compound & symmetry & method & mean atomic volume [Å³ per atom] \\
\hline
tetragonal AuGaTi$_{2}$ & P4/mmm & r²SCAN & 16.3 \\